Computed values

compound; space group; expt.; theory; result
SnPO4; P21/c; -; HSE06; "computed Eg^dir 4.89 eV; computed E_gap with SO coupling 4.77 eV"
Nb₂O₅; C2/c; Nb2O5 (orthorhombic, Pbam): band gap 3.5 eV; HSE06; computed Eg^dir 4.04 eV